First-principles data

With r2SCAN meta-GGA, we obtain for Ge2WO5 [P21/c] a formation energy per atom of -1.63 eV per atom.
Calculations on Mo$_2$Sr$_2$O$_5$ [Cmmm] with r2SCAN meta-GGA yield a density of 5.95 g/cm³, a ΔE vs. competing phases of 127 meV/atom, a cohesive energy of the solid of 5.64 eV per atom and a DOS at the Fermi level of 0.21 per eV per atom.
Calculations on the (001) surface of Mn2CuAl3 [C2/m] with r2SCAN meta-GGA yield a WF of 4.66 eV.
With r2SCAN meta-GGA, we obtain for NiTcSi$_2$ [P2$_1$/m] a net magnetization of 0.00 μ_B/atom.
Calculations on VNb$_2$Te$_4$ [P2$_1$/m] with r²SCAN+rVV10 yield a volume per atom of 25.9 Å³/atom.
Calculations on RhLiS$_2$ [Fd-3m] with r²SCANh yield a volume per atom of 15.8 Å³/atom.
With HSE06 hybrid DFT, we obtain for Re(NH$_3$)$_2$O(OH)$_2$·2H$_2$O [P-1] a calculated min. direct gap of 0.99 eV.
With LAK, we obtain for ZnMg$_2$P$_2$ [P2$_1$/m] a density of 3.06 g/cm³.
Calculations on TiGeO$_4$ [P2/c] with r2SCAN meta-GGA yield a shear modulus of elasticity of 119 GPa and a Young's modulus of 308 GPa.
With r²SCAN+U, we obtain for Rh$_2$Ga$_4$FeCu$_5$O$_{13}$ [P-6m2] a formation energy per atom of -1.40 eV per atom.
Calculations on GaCo$_8$Mn$_8$Ti$_{15}$ [F-43m] with r2SCAN meta-GGA yield a formation energy per atom of -0.27 eV per atom.
Calculations on CrHf3N5 [Cmcm] with r2SCAN meta-GGA yield a net magnetization of 0.00 μ_B/atom.